Calculated properties

Calculations on Sc2InAl2N5 (I4/mmm) (uniaxially strained by +1% along [001]) with GGA-PBEsol yield a ΔE vs. the undeformed cell of 0.848 meV per atom and an applied uniaxial stress (σ > 0 for tension) of 2.682 GPa.

Calculations on Pb2ZrTiO6 (P4/mmm) with r²SCAN (remark: doubtful: it includes the strain energy of another functional's geometry) yield an E_f of -2.6 eV/atom.

With GFN1-xTB (tight binding), we obtain for W3MoS2Se6 (Pm) (uniaxially strained by +4.5% along [010]) a calculated minimum direct band gap of 1.373 eV.

With r²SCAN, we obtain for Zn4STe2Se (Pmm2) a density of 5.281 g/cm3, a mean distance to the closest neighbouring atom of 2.463 angstrom, an a-axis lattice constant of 4.126 angstrom, a b of 8.258 angstrom, a lattice parameter c of 5.794 angstrom and an avg. NN distance at the Zn site (4 neighbors) of 2.525 angstrom.